When a double S vacancy on adjacent sites, one on each face of the sheet, in unsupported monolayer 1T-SnS₂ is calculated with HSE06 hybrid DFT (remark: depends on the cell's size; not checked against measurements), the binding energy for neutral defects (positive = bound) is 1.36 eV. We ran r2SCAN+rVV10 on the cross-layer Mo_SeV_Se complex in suspended monolayer 2H-MoSe₂ (remark: not checked against measurements) and found that its binding energy for neutral defects (positive = bound) is 0.46 eV. We ran DFT (PBEsol) on Si on Ti's site paired with one Ti vacancy in Ti5Si3 in P63/mcm (remark: not checked against measurements) and found that its binding energy for Ti vacancy and Si on Ti's site (positive = bound) is 0.12 eV. We ran DFT (PBEsol) on complex of one Ni atom on an Al site and one Al vacancy in Ni₂Al₃ in P3̄m1, #164 (remark: not checked against measurements; its lowest form is Ni vacancy plus 2 × Ni on Al's site) and found that its binding energy for Ni vacancy and 2 × Ni on Al's site (positive = bound) is 0.69 eV. When Al on Pt's site paired with one Pt vacancy in Pt2Al3 in P-3m1 is calculated with RPBE (remark: not checked against measurements), the binding energy for Pt vacancy and Al on Pt's site (positive = bound) is 0.16 eV. We ran r2SCAN meta-GGA on complex of one Mo atom on an Si site and one Si vacancy in Mo₃Si in Pm3̄n, #223 (remark: not checked against measurements) and found that its binding energy for Si vacancy and Mo on Si's site (positive = bound) is 0.01 eV. When the cross-layer C_SV_S complex in suspended monolayer 2H-WS₂ is calculated with r2SCAN+rVV10 (remark: not checked against measurements), the binding energy for neutral defects (positive = bound) is 1.22 eV. We ran r2SCAN+rVV10 on Hf_Mo + H adatom pair in a suspended 2H-MoS₂ monolayer (remark: the same atoms are lower as another defect; not checked against measurements) and found that its binding energy for neutral defects (positive = bound) is 1.41 eV. We ran DFT (PBEsol) on V_Y-V_Si divacancy in YSi in Cmcm, #63 (remark: not checked against measurements) and found that its binding energy for Si vacancy and Y vacancy (positive = bound) is 0.77 eV. When W vacancy next to an selenium vacancy in free-standing monolayer 2H-WSe₂ is calculated with HSE06 hybrid DFT (remark: not checked against measurements), the binding energy for neutral defects (positive = bound) is 2.16 eV. We ran r2SCAN meta-GGA on complex of one Hf atom on an Si site and one Si vacancy in HfSi₂ in Cmcm, #63 (remark: not checked against measurements) and found that its binding energy for Si vacancy and Hf on Si's site (positive = bound) is -0.02 eV. We ran r2SCAN+rVV10 on Cr_Mo+V_Te defect complex in free-standing 2H-MoTe₂ single layer (remark: not checked against measurements) and found that its binding energy for neutral defects (positive = bound) is 0.58 eV.